Crystal & Case & Method & Remark & Desorption energy (E_des) of the etch product [eV] \\
\hline
β-ZrF4(100) & reaction Zr(acnac)* + 3 F* → Zr vacancy + ZrF3(acnac)(g) (acnac = 4-iminopent-2-en-2-olate) at a top Zr atom (originally bonded to 6 F), 1.54 nm² cell & r2SCAN+rVV10 & not checked against measurements & 4.30 \\